Computed values

DFT-r2SCAN gives a B interstitial (B_i) in Zr5N6 [C2/m] an E_bind (single B interstitial) of -1.56 eV, a volume change on inserting one B atom of -0.3 Å^3 and a B-induced change in net cell magnetic moment (one atom added) of 0.00 μB.